Computed values

When a C atom (bonded to 1 N at 1.56 Å and 3 Si at 1.93 to 1.95 Å; bonded to the added N; 1.3 Å into the 4H-SiC from the interface at the Si face (0001) of 4H-SiC) at a C dangling bond (backed by three C, a C on a Si site of the top layer) with N in place of the C (charge 0; 0.9 Å into the 4H-SiC from the interface at the Si face (0001) of 4H-SiC) in a stack of model 4 of SiO2 on polar 4H-SiC surfaces is calculated with PBEsol ΔSCF on HSE06 geometries (remark: atoms' shifts narrowly missed their lab check; one small model of the interface), the ΔBE (C 1s, same atom, with defect minus without) is 0.63 eV, the C 1s core-level shift in the initial-state approximation, with respect to the same atom in the absence of the defect is 0.71 eV and the screening part of the defect-induced C 1s core-level shift (same atom, with vs. without the defect) is -0.08 eV. When an O atom (neighbours Ga at 1.83 Å (which has 4 O), Ga at 1.92 Å (4 O), Zn at 2.02 Å (4 O), Zn at 2.03 Å (4 O); 2.63 Å from the defect) at an O vacancy holding two H (charge 0; as two H on metals; the missing O was bonded to 2 Ga and 1 Zn; nearest metals Ga at 1.9 Å, Zn at 1.9 Å, Ga at 2.2 Å, Ga at 2.8 Å and In at 3.6 Å) in amorphous In-Ga-Zn oxide (In:Ga:Zn = 2:1:1) is calculated with LAK ΔSCF on r2SCAN geometries (remark: not checked against measurements; a learned potential made the glass; includes a lasting rearrangement of the glass), the XPS chemical shift ΔEb of the O 1s level relative to its mean in the defect-free film is 0.13 eV. When MoCl5 adsorbed on a full inhibitor layer of dichlorodimethylsilane (bound by SiMe2Cl2 + H* → SiC2H6Cl* + HCl; 2.6 per nm²) on NH2/NH-terminated amorphous Si3N4 (4.3 NH2/nm², 4.3 NH/nm²) (1.16 nm² surface unit cell) is calculated with transition-state theory on rev-vdW-DF2//r2SCAN+rVV10 (remark: not checked against measurements; its electronic state is in doubt; one patch of a glass that a learned potential made; the slab has a lower form; with estimated vibrations), the log10(k_des/s⁻¹) for molecular desorption at 250 °C is 12.5. When OH-for-N substitution in a suspended h-BN monolayer is calculated with r2SCAN+rVV10+SOC (remark: the conduction band edge is a weakly bound state; such values missed their lab check), the trap depth Ec − Et (0/+2) is 5.87 eV. We ran LC-ωPBE-D3(BJ)/SMD//B3LYP-D4 on F⁻-induced Si–N bond scission in Si(NH2)2(OH)-NHSiH3 (a cluster representing silicon nitride) in water (with 3 extra explicit water molecules and 1 M etchant, via an associative route) (remark: this method missed its lab check) and found that its ΔG of the reactant complex vs. separated reactants (25 °C) is 30.7 kJ/mol, its free energy of the Si–F bond-forming transition state TS1 relative to the isolated reactants at 25 °C is 57.4 kJ/mol, its free-energy difference at 25 °C (first intermediate, an adduct, minus separated reactants) is 44.5 kJ/mol, its G_rel of the 2nd TS (H transfer, 25 °C, reference: reactants at infinite separation) is 74.2 kJ/mol, its G(INT2, adduct) − G(separated reactants) at 25 °C is 69.2 kJ/mol and its Gibbs energy ΔG at 25 °C of transition state 3 (silicon–nitrogen bond cleavage accompanied by hydrogen transfer) referenced to infinitely separated reactants is 76.1 kJ/mol. We ran PBE0-D3(BJ)/SMD//B3LYP-D4 on H3O⁺-mediated Ti–O bond hydrolysis in Ti(OH)2F–OTi(OH)3 (TiO2 cluster model) in aqueous solution (microsolvated by 3 additional H2O, c(etchant) = 1 mol/L, bond hydrolysis) (remark: this method missed its lab check; includes the metal's uptake of water; the metal may hold too few waters; forms with a further bridge, which can be much lower, were left out) and found that its ΔG of the reactant complex vs. separated reactants (25 °C) is -1.7 kJ/mol, its ΔG(separated reactants → TS) at 25 °C for Ti–O rupture is 35.2 kJ/mol and its Gibbs free energy of the product complex relative to the separated reactants at 25 °C is 26.8 kJ/mol. When C6H4N3⁻ binding to [Co(H2O)6]³⁺ in water (giving [Co(C6H4N3)(H2O)5]²⁺ + H2O) (ligand, in any protonation state: benzotriazole) is calculated with PBE0-D3(BJ)/SMD//B3LYP-D4 with 12 explicit outer waters (remark: the same calculation in ωB97M-V/SMD missed its lab check; the method's mean absolute error on like measurements is 2.2 log units; a ligand is largely a radical, so the oxidation state is only formal; a species' energy may be somewhat high, as it was relaxed in another filling of its open shell), the log10 of the stability constant at 25 °C is 6.5. When the second intermediate in the aqueous cleavage of the Si-Si bond of Si(SiH3)(SnH3)(OH)-SiH3 (a cluster model of SiGeSn) by F⁻ (3 further explicit waters, etchant at 1 mol/L, associative path; at this point: with the bond broken and a new group on the center) is calculated with ωB97M-V/SMD//B3LYP-D4, the intrinsic atomic orbital partial charge on the central silicon atom is 1.03 e, the IAO charge on the leaving Si is -0.23 e and the Si-F Wiberg bond order (new bond) is 0.58. We ran HSE06 on r2SCAN geometries on a Zn atom (neighbours O at 1.90, 1.95 and 2.06 Å; H at 1.64 Å; nearest metal Zn at 2.82 Å; 1.64 Å from the defect) at an O vacancy holding one H (charge 0; as H on metal; the missing O was bonded to 1 Ga and 2 Zn; nearest metals Ga at 1.8 Å, Zn at 1.9 Å, Zn at 2.1 Å, Zn at 2.8 Å and Zn at 3.8 Å) in InGaZnO4 (amorphous, low density, 5.24 g/cm³) (remark: a learned potential made the glass; it may ionize in a larger cell; this form is never the stable one in HSE06) and found that its s-orbital spin population in the atom's PAW sphere is 0.009 electrons, its l = 1 projected spin population in the atom's PAW augmentation sphere is 0.011 electrons and its spin-up minus spin-down d occupation in the atom's PAW sphere is 0.007 electrons. When Cl at the Σ19 (116)[1-10] STGB in bcc Mo (area per solute atom of 0.61 nm²) is calculated with r2SCAN meta-GGA (remark: this method missed its lab check), the impurity segregation energy from substitutional solution in bulk molybdenum, energetically most favourable site (negative if bound) is -3.20 eV. When a native silicon interstitial (Si_i) in 4H-carborundum (net spin moment: 1 μB for charge +3, 0 μB for charge +2) is calculated with DD-r2SCAN (remark: one charge is never the lowest (negative U); such values missed their lab check), the luminescence band width at 0 K for capture of an electron by the defect with charge +3 is 0.40 eV and the emission FWHM at 0 K for hole capture in charge state +2 is 0.43 eV. When CpH adsorbed on bare Ru(0001) (molecularly adsorbed at 0.99 per nm²) is calculated with r2SCAN+rVV10, the shortest bond from adsorbate C to surface Ru is 2.17 Å, the shortest bond from adsorbate H to surface Ru is 1.95 Å, the largest Δd(C-C) on adsorption is 0.089 Å and the largest change in C–H bond distance upon adsorption is 0.043 Å. We ran r2SCAN+rVV10 on a surface Al atom (bonded to 12 Al; 2.3 Å below the surface's top heavy atom; one of 16 alike) of uncovered (111) face of aluminum and found that its minimum Al–Al bond length is 2.80 Å and its upper end of the Al–Al bond-length range is 2.83 Å. We ran B2GP-PLYP-D3(BJ)//ωB97X-D3(BJ) on the reaction SiH2(C2H4)(g) + e⁻ → SiH2⁺(g) + C2H4(g) + 2e⁻ (remark: not checked against measurements) and found that its thermodynamic threshold energy at 0 K is 10.82 eV. When the reaction NH3* + Cl* → NH2* + HCl* on Ni/Si-terminated NiSi(010) (axes b < a < c) is calculated with rev-vdW-DF2 (remark: this method missed its lab check; a lower minimum lies just before the saddle), the reaction barrier referenced to the separately adsorbed reactants is 1.38 eV. When w-AlN with 16.7% B on the cation sublattice, ordered as complete columns parallel to c (fully relaxed Al40B8N48 supercell, single-domain) is calculated with r2SCAN+rVV10 (remark: not checked against measurements), the stiffness tensor element c11 is 443 GPa, the stiffness tensor element c12 is 152 GPa, the stiffness tensor element c13 is 122 GPa, the stiffness tensor element c33 is 388 GPa and the stiffness tensor element c44 is 139 GPa. We ran r2SCAN+rVV10 on Sc/Nb co-substituted Pca2₁ ZrO2 (Sc on 12.5% of cation sites, Nb on 12.5% of cation sites) (unstressed, one Zr24Sc4Nb4O64 SQS, uniform polarization inversion, polar → tetragonal → reversed polar) (remark: not checked against measurements) and found that its switching barrier Eb is 39.2 meV per formula unit, its energy of the polarization-reversed state with respect to the starting state, for a fixed dopant arrangement is -0.6 meV per formula unit and its Ps along c (ΔP/2) is 54.3 μC/cm2. When the transition state of the gas-phase reaction Hf(CH3O)(MeCp)2(CH3) + C6H5OH → Hf(OC6H5)(CH3O)(MeCp)2 + CH4 (singlet path; second reactant: a molecular model of a phenolic hydroxyl; surface modeled: an oxidised carbon mask, or a resist) is calculated with ωB97X-D3(BJ), the r_Hf–C (breaking bond) is 2.47 Å, the Mayer bond order for the Hf-C bond being cleaved is 0.67, the r_H–O (breaking bond) is 1.16 Å, the Mayer bond order for the H-O bond being cleaved is 0.45, the Hf···O separation in the nascent bond is 2.45 Å and the Mayer bond order (MBO) of the Hf–O bond being formed is 0.30. We ran RPBE on diffusion of the Si self-interstitial along the coincidence interface of C54 TiSi2(001) with bcc Ta(110) (matched at 6:15 surface cells, rotated by 10.7°, Ta strained by 1.6% and 0.2%, with a the shortest axis and c the longest) (remark: the same calculation in r2SCAN missed its lab check; an idealized interface; metastable, as the host can rebuild around the defect; may depend on the cell's width) and found that its migration energy along [110] is 1.12 eV, its Ea for in-plane migration perpendicular to [110] is 1.12 eV, its migration barrier along the easiest direction, referenced to bulk is 1.03 eV and its migration barrier in the easiest direction minus the bulk's, plus the segregation energy is -0.78 eV. When the reaction O-H* + Hf(MeCp)2Me(OMe) → O-Hf(MeCp)2Me* + MeOH (Hf(MeCp)2Me(OMe) = methoxo(methyl)bis(methylcyclopentadienyl)hafnium) at a full inhibitor layer of bis(dimethylamino)dimethylsilane (bound by SiMe2(NMe2)2 + H* → SiC4H12N* + C2H7N; 1.7 per nm²), less one molecule per cell, on amorphous HfO2 with 6.7 OH per nm² (1.19 nm² cell) is calculated with rev-vdW-DF2//r2SCAN+rVV10 (remark: not checked against measurements; a spectator ligand has slipped on or left its metal; one patch of a glass that a learned potential made), the energy of the adsorbed products relative to the separated reactants is -0.09 eV. We ran scalar-relativistic r2SCAN on an isolated pair of neutral F and Ca atoms (lowest electronic state found, positive if the Ca end is positive) and found that its dipole moment at a separation of 0.4 Å is 0.88 D, its dipole moment at a separation of 0.45 Å is 0.80 D, its dipole moment at a separation of 0.5 Å is 0.45 D, its dipole moment at a separation of 0.6 Å is 0.60 D, its dipole moment at a separation of 0.7 Å is 0.98 D and its dipole moment at a separation of 0.8 Å is -0.24 D. We ran scalar-relativistic PBE0 on an isolated pair of neutral Li and Be atoms (lowest electronic state found, relative to the separate atoms) (remark: not checked against measurements) and found that its pair interaction energy at an interatomic distance of 2 Å is 0.059 eV and its pair interaction energy at an interatomic distance of 2.2 Å is -0.321 eV. We ran r2SCAN + Boltzmann transport with a constant mean free path on elemental thallium (Fm-3m, cubic) (relaxed using the r2SCAN functional) (remark: this method missed its lab check; the lattice has imaginary phonons at 295 K in one or more functionals) and found that its apparent carrier density 1/(e·abs(⟨RH⟩)) at 295 K is 6.78 ×10²² cm⁻³ and its Hall mobility μH at 295 K per nanometer of mean free path is 1.14 cm²/(V s). When O-deficient orthorhombic Pca2_1 Hf0.5Zr0.5O2 with uncompensated vacancies on 1.56% of the O sites ((001) thin film under +2% epitaxial strain, equal biaxial, one Hf16Zr16O63 SQS supercell, single-domain, Cartesian 1 along the longest lattice vector of the polar cell, 3 along +P with fluorite as the zero of polarization) is calculated with DFT-LDA (remark: not checked against measurements), the d33,f along the film normal is -7.23 pm/V. When amorphous indium gallium zinc oxide (In:Ga:Zn = 3:2:1 in atomic ratio) with interstitial hydrogen (N = 174 atoms, sample 6, EF − E_CBM = 0, with respect to ½H2) is calculated with r2SCAN meta-GGA (remark: a learned potential made the glass; the activation energy is too high, to judge by measurements), the ΔEf(min) + ΔEm(long-range) for charge state +1 is -0.07 eV. We ran DFT-LDA on Hf0.25Zr0.75O2 in the tetragonal P42/nmc structure with Sc replacing 6.25% of the cations, charge-balanced by vacancies on 1.56% of the O sites (no applied stress, one SQS realization with cell contents Zr23Hf7Sc2O63) (remark: not checked against measurements) and found that its mean optical dielectric constant is 5.47. We ran PBEsol ΔSCF on r2SCAN+rVV10 geometries on a C atom (bonded to 3 H and O) of intact adsorbed SiMe3(OMe) on bare CoSi2(111) slab whose topmost trilayer is Si–Co–Si (areal coverage of 0.91 per square nanometer) (remark: not checked against measurements) and found that its core-level C 1s binding-energy shift (relative to C bonded to 3 H and O in gaseous SiMe3(OMe), after adding the adsorbate-free surface's work function) is -0.59 eV. When the reaction OH* + aniline → NHPh* + H2O on wz-CoO(0001) with 5.7 bridging OH nm⁻², as a model of the native oxide on cobalt (1.40 nm² supercell, gas pressure 10 Pa) is calculated with transition-state theory on rev-vdW-DF2//r2SCAN+rVV10 (remark: this method missed its lab check on sticking probabilities; includes a rearrangement of the surface; this method nearly closes the oxide's gap), the activation energy for reaction out of the adsorbed state from the Arrhenius equation at 250 °C is 0.61 eV and the decadic logarithm of the rate coefficient in s⁻¹ for reaction out of the adsorbed state at 250 °C is 6.8. When S substituting for Al at the Σ9 (221)[1-10] symmetric tilt grain boundary in CsCl-type NiAl (preferred segregation site, areal solute density 1/0.74 nm⁻²) is calculated with r2SCAN meta-GGA, the nearest Ni neighbour distance from the S solute is 2.24 Å, the nearest Al neighbour distance from the S solute is 2.43 Å, the atoms-in-molecules (AIM) charge of the S solute atom is -1.06 e and the site volume of the S solute from Voronoi tessellation is 12.4 Å³. When tantalum(III) nitride (P-6m2, hexagonal) (WC-type, (0001)[2-1-10] shear, other stress components relaxed) is calculated with r2SCAN meta-GGA (remark: not checked against measurements; approximate; only a few wavevectors were tested), the elastic-instability-limited theoretical strength (true stress) is 34.0 GPa and the engineering shear strain at the onset of instability is 16.4 %. We ran r2SCAN+rVV10//rev-vdW-DF2 on *Al(C2H5)3 decomposition to *Al(C2H5)2 + *C2H5 over the Al-terminated (100) facet of RuAl already covered by 22.3 Ru adatoms per nm² (1.07 nm² surface supercell) (remark: the same calculation in rev-vdW-DF2 missed its lab check on clean surfaces' barriers; the program warned about an electronic state; the layer is metastable; no saddle, as the path falls straight to the products; a reactant or product has no intact minimum; further bonds break past the saddle) and found that its Ea,app along the proposed path (gas-phase reactant as reference) is -4.43 eV. When the wet-etch step in which aqueous HF2⁻ cleaves SiF3-H at the Si-H bond (with 3 extra explicit water molecules and 1 M etchant, via an associative route) is calculated with r2SCAN-D4/SMD//B3LYP-D4 (remark: this method missed its lab check), the ΔG of the reactant complex vs. separated reactants (25 °C) is 26.4 kJ/mol, the free-energy difference at 25 °C (first intermediate, an adduct, minus separated reactants) is -26.9 kJ/mol, the Gibbs free energy of TS2 (Si–F bond formation and 2 H transfers) relative to the separated reactants at 25 °C is -7.9 kJ/mol, the G(INT2, adduct) − G(separated reactants) at 25 °C is -21.5 kJ/mol, the Gibbs energy of the third transition state relative to the separated reactants (Si-H breaks and H transfer, 25 °C) is -19.3 kJ/mol and the Gibbs free energy of the product complex relative to the separated reactants at 25 °C is -144.4 kJ/mol.